NbW2Mo2(010) surface (space group Fmmm), film thickness 6.7 Å by GGA-PBEsol → mean distance to the nearest neighbour 2.688 Å, distance between the film's outermost nuclei 4.643 Å, shortest distance between two atoms 2.656 Å
InAl2SbAs2(100) surface (space group Imm2), film thickness 10.5 Å by PBEsol+D3(BJ) (remark: doubtful: it includes the strain energy of another functional's geometry) → surface energy 0.85 J/m2
Mg2Zn5CdO8 (space group Pm) by r²SCAN → volume 12.4 Å³/atom
Li2HCl(10-10) surface (space group R-3m), film thickness 3.8 Å by HSE06@PBE → ionization energy 6.33 eV
AlBAs2(11-20) surface (space group R3m), film thickness 13.0 Å by PBEsol+D3(BJ) → electron affinity 4.46 eV
L12 Fe3Pd (space group Pm-3m), (111) surface, 4.3 Å film by GGA-PBE → work function 4.62 eV
Cd(001) surface (space group Fm-3m), film thickness 9.0 Å by PBE+D3(BJ)+SOC → work function 4.05 eV; vs experiment: Cd (phase not stated): work function 4.08 eV (average of widely scattered measurements)
In5AlAs6 (space group P1), lead incorporated on the indium sublattice (site 2 of 5), 1 of 20 replaced by LDA (remark: doubtful: it includes the strain energy of another functional's geometry) → substitution energy 1.02 eV